[r2SCAN] Y2CoIrGa4 in Amm2: EFG V_zz (Co) = 0.42 ×10²¹ V/m², EFG asymmetry parameter η at the Co site = 0.38, magnitude of C_Q(Co) = 4.31 MHz, highest-frequency Co NQR line = 0.909 MHz, EFG V_zz (Ir) = -9.03 ×10²¹ V/m², EFG asymmetry parameter η at the Ir site = 0.90
[r2SCAN] TiPtZn in P-3m1: EFG V_zz (Pt) = 6.38 ×10²¹ V/m², EFG asymmetry parameter η at the Pt site = 0.00
[r2SCAN+rVV10] Au2BiTe in R-3m: EFG V_zz (Au) = 1.83 ×10²¹ V/m², EFG asymmetry parameter η at the Au site = 0.00, magnitude of C_Q(Au) = 24.3 MHz, highest-frequency Au NQR line = 12.1 MHz
[r2SCAN] Ca2Rh3Au in R-3m: EFG V_zz (Au) = -32.7 ×10²¹ V/m², EFG asymmetry parameter η at the Au site = 0.00, magnitude of C_Q(Au) = 432 MHz, highest-frequency Au NQR line = 216 MHz
[r2SCAN] Rh5Ir2Pt5 in C2/m: EFG V_zz (Ir) = -0.90 ×10²¹ V/m², EFG asymmetry parameter η at the Ir site = 0.59, magnitude of C_Q(Ir) = 17.7 MHz, highest-frequency Ir NQR line = 9.37 MHz
[r2SCAN] Pt2AuTe3 in P-3m1: EFG V_zz (Au) = -4.01 ×10²¹ V/m², EFG asymmetry parameter η at the Au site = 0.00, magnitude of C_Q(Au) = 53.0 MHz, highest-frequency Au NQR line = 26.5 MHz
[r2SCAN] CmNi2Pt3 in P6/mmm: EFG V_zz (Pt) = -23.9 ×10²¹ V/m², EFG asymmetry parameter η at the Pt site = 0.35
[r2SCAN+U] CuIrF6 in C2/c: EFG V_zz (Ir) = -33.9 ×10²¹ V/m², EFG asymmetry parameter η at the Ir site = 0.10
[r2SCAN+rVV10] Cs2HgSe2 in Pbam: EFG V_zz (Hg) = -72.4 ×10²¹ V/m², EFG asymmetry parameter η at the Hg site = 0.02
[r2SCAN] Ni2IrCu2Zn2 in C2/m: EFG V_zz (Ir) = -9.38 ×10²¹ V/m², EFG asymmetry parameter η at the Ir site = 0.12
[r2SCAN] La2Pt2In in Cmmm: EFG V_zz (Pt) = 37.4 ×10²¹ V/m², EFG asymmetry parameter η at the Pt site = 0.97
[r2SCAN] V3RhIr2 in P4/mmm: EFG V_zz (Ir) = 8.15 ×10²¹ V/m², EFG asymmetry parameter η at the Ir site = 0.00, magnitude of C_Q(Ir) = 161 MHz, highest-frequency Ir NQR line = 80.4 MHz
[r2SCAN] Pt6Zn8Al in R-3: EFG V_zz (Pt) = 4.42 ×10²¹ V/m², EFG asymmetry parameter η at the Pt site = 0.43
[r2SCAN] La3Os2O10 in C2/m: EFG V_zz (Os) = 25.5 ×10²¹ V/m², EFG asymmetry parameter η at the Os site = 0.04, magnitude of C_Q(Os) = 530 MHz, highest-frequency Os NQR line = 265 MHz
[r2SCAN+rVV10] Cs2HgNpCl6 in Pmmn: EFG V_zz (Hg) = 3.91 ×10²¹ V/m², EFG asymmetry parameter η at the Hg site = 0.90
[r2SCAN] La4PdAu in P4/mcc: EFG V_zz (Au) = 3.67 ×10²¹ V/m², EFG asymmetry parameter η at the Au site = 0.00, magnitude of C_Q(Au) = 48.5 MHz, highest-frequency Au NQR line = 24.3 MHz
[r2SCAN] MgAgAu in Cmcm: EFG V_zz (Au) = -11.1 ×10²¹ V/m², EFG asymmetry parameter η at the Au site = 0.97, magnitude of C_Q(Au) = 146 MHz, highest-frequency Au NQR line = 83.8 MHz
[r2SCAN] Y2RuIrGa in Imm2: EFG V_zz (Ir) = -37.9 ×10²¹ V/m², EFG asymmetry parameter η at the Ir site = 0.51, magnitude of C_Q(Ir) = 749 MHz, highest-frequency Ir NQR line = 390 MHz
[r2SCAN] TiPt in Pnma: EFG V_zz (Pt) = 20.1 ×10²¹ V/m², EFG asymmetry parameter η at the Pt site = 0.01
[r2SCAN] BaPtAl2 in R-3m: EFG V_zz (Pt) = 15.0 ×10²¹ V/m², EFG asymmetry parameter η at the Pt site = 0.00
[r2SCAN] PtCuZn2 in P4/mmm: EFG V_zz (Pt) = 6.40 ×10²¹ V/m², EFG asymmetry parameter η at the Pt site = 0.00
[r2SCAN] Ta4Rh5Ir in P-1: EFG V_zz (Ir) = 3.83 ×10²¹ V/m², EFG asymmetry parameter η at the Ir site = 0.80, magnitude of C_Q(Ir) = 75.6 MHz, highest-frequency Ir NQR line = 41.6 MHz
[r2SCAN] BaSrAuGeSi2 in Fmmm: EFG V_zz (Au) = 39.1 ×10²¹ V/m², EFG asymmetry parameter η at the Au site = 0.24, magnitude of C_Q(Au) = 518 MHz, highest-frequency Au NQR line = 261 MHz
[r2SCAN] ordered La2Sn0.5Ge0.5 in P21/m: EFG V_zz (Sn) = 6.58 ×10²¹ V/m², EFG asymmetry parameter η at the Sn site = 0.41, EFG V_zz (Ge) = 5.43 ×10²¹ V/m², EFG asymmetry parameter η at the Ge site = 0.48, magnitude of C_Q(Ge) = 25.7 MHz, highest-frequency Ge NQR line = 4.21 MHz